Calculated properties

diamond (carbon), Sb_C center, neutral, 1 unpaired electron by hybrid DFT (HSE06) (remark: rough, as its electronic state depends on the k-points; the force constants are rough) -> Sb–C bond-stretching stiffness for each of the 4 C atoms closest to Sb 35.0 eV/Å²